First-principles data

crystal; symmetry; system; method; remark; result
zinc-blende gallium arsenide; -; interstitial tungsten atom; HSE06; "a lower state may be missing; this method missed its lab check on levels"; "zero phonon line (electron capture at charge +2) 0.90 eV; relaxation energy (electron capture at charge +2) 0.14 eV; mean phonon energy (electron capture at charge +2) 22 meV; lower bound on the Huang Rhys factor (electron capture at charge +2) 6.6; classical barrier to nonradiative capture (electron capture at charge +2) 0.98 eV; emission peak if radiative (electron capture at charge +2) 0.75 eV"
the reaction HCHO* → CH2* + O* on W(110); -; -; RPBE//rev-vdW-DF2; -; "activation barrier from the adsorbed reactant 0.32 eV; energy of the transition state relative to the gas-phase reactant -1.35 eV"
copper dialuminide; I4/mcm; unsupported 1.98-nm-thick nanosheet with (110) faces, made, 19 atomic planes, both surfaces ending in Al 0.77 Å above the adjacent Cu plane as cut; r²SCAN; -; "relaxed interlayer spacing (layers 1 and 2 from the top) 0.484 Å; relaxed interlayer spacing (layers 2 and 3 from the top) 0.712 Å; relaxed interlayer spacing (layers 3 and 4 from the top) 1.402 Å"
Ti-doped polar orthorhombic Hf0.5Zr0.5O2 (Pca2₁) with Ti on 6.25% of cation sites; -; (111) thin film under -1% biaxial strain, one quasirandom Hf15Zr15Ti2O64 supercell; LDA; not checked against measurements; calculated band gap (counting any defect levels) 3.07 eV
wurtzite gallium nitride; P6_3mc; interstitial hydrogen atom, BTE-RTA, T = 300 K, q = -1, n_def = 1e20 cm⁻³, carrier-phonon scattering not included; r2SCAN + T-matrix and Boltzmann transport; "this method missed its lab check on dopants that give free carriers; the defect's scattering is probably a little low"; "phonon frequency (below which 50% of the heat is carried) 2.5 THz; phonon mean free path (below which 50% of the heat is carried) 540 nm"
an adlayer of AlCl on Co(0001); -; 0.85 nm² cell; r2SCAN+rVV10//rev-vdW-DF2; "not checked against measurements; lies above a mixture of thinner and denser layers in rev-vdW-DF2"; mean adsorption energy per adsorbate (negative if bound) (3.5 per nm²) -3.06 eV
4H-SiC; P63mc; Cl on C's site next to P on C's site, 4H polytype, charge -1, C1 symmetry; HSE06 at r2SCAN's lattice; -; mean distance from P to 4 Si neighbours (for the defect's P) 2.123 Å
β-silicon nitride; -; interstitial hydrogen atom, charge +1, C3 symmetry, local vibrational mode: the 3rd highest of 3, mostly of atoms other than the defect's H, 2-fold degenerate, in a phonon gap; PBEsol at r2SCAN's lattice; "its lab check passed, but had no case like this; may lie within the host's longitudinal optical band"; harmonic wavenumber 766 cm-1
gaseous IrBr⁺; -; quartet, cation of: iridium monobromide; r2SCAN-D4//ωB97X-D3(BJ); the doublet is spin-contaminated, so the true gap may differ much; electronic energy of the doublet relative to the quartet 0.53 eV
substitutional W at the Al site 2.2 Å below the Al/Ir-terminated IrAl(110) surface; -; -; RPBE on rescaled rev-vdW-DF2 geometries; the same calculation in rev-vdW-DF2 missed its lab check on pure metals; "substitution energy (W taken from solid W, Al returned to solid Al) 2.21 eV; segregation energy (from the like site 4.4 Å deep, negative if this site is favored) -0.93 eV"
gaseous Mn(OH); -; name: hydroxomanganese; ωB97X-D3(BJ); -; "Hirshfeld charge on the Mn atom 0.32 e; Hirshfeld charge on the hydroxo ligand -0.32 e; Hirshfeld spin population on the Mn atom 5.80; Hirshfeld spin population on the hydroxo ligand 0.20"
Cu2O(100) with 5.6 bridging OH per nm² (a model of copper's native oxide); -; "HfCl4 adsorbed on a full inhibitor layer of ethanol (bound by EtOH + OH* → C2H5O* + H2O; 5.6 per nm²), less one molecule per cell,, 1.43 nm² cell"; rev-vdW-DF2//r2SCAN+rVV10; not checked against measurements; molecular adsorption energy (negative if bound) -0.65 eV
gaseous In(CH2tBu)Cl2; -; -; PBE0-D3(BJ); -; "dipole moment 4.52 D; HOMO energy -8.09 eV; calculated HOMO-LUMO gap 6.51 eV; zero-point energy 396.9 kJ/mol; standard entropy at 298 K 458 J/(mol K); harmonic wavenumber of the strongest infrared band 355 cm-1"
bare Cu(111); -; "HfI4 adsorbed on a full inhibitor layer of acetic acid (bound by AcOH → C2H3O2* + ½ H2; 6.7 per nm²), less one molecule per cell,, 1.48 nm² cell"; transition-state theory on optB88-vdW//r2SCAN+rVV10; "not checked against measurements; with estimated vibrations"; "Arrhenius activation energy of molecular desorption (250 °C) 0.73 eV; log10 of the rate constant of molecular desorption in s⁻¹ (150 °C) 9.0; log10 of the rate constant of molecular desorption in s⁻¹ (250 °C) 10.7; log10 of the rate constant of molecular desorption in s⁻¹ (350 °C) 11.9"
F2 adsorbed on bare monoclinic ZrO2(-111); -; coverage 0.75 per nm², reacted: split into 2 × F (on Zr), 1 F-F bond opened; r2SCAN+rVV10; -; "net Bader charge on the adsorbate's original atoms -1.58 e; vacuum level shift on adsorption 0.02 eV"
GaN:S (P6₃mc) with [S] = 6.1×10²⁰ cm⁻³ (1.39% of N sites); -; regularly spaced neutral dopants, constrained to the pristine r2SCAN cell, no SO coupling; LAK on r2SCAN geometries; not checked against measurements; "band velocity relative to the undoped band's (corrected for the array's band folding, at the Fermi surface) 0.99; spectral weight kept by the unfolded band (at the Fermi surface) 98 %; share of the band on S (at the Fermi surface) 0.5 %; share of the band on the replaced atom before doping (at the Fermi surface) 0.9 %"